{"formula": "W3MoSe3Te5", "sg": "P3m1", "case": "Bi atom occupying a W lattice site (BiW) (next to 6 Se), sublattice concentration 1/9", "xc": "r2SCAN+rVV10", "a [Å]": 3.525, "cell length c [Å]": 27.38, "mean dopant–neighbour distance over the 6 closest atoms [Å]": 2.860, "ΔV/V (per-atom volumes) [%]": 3.723}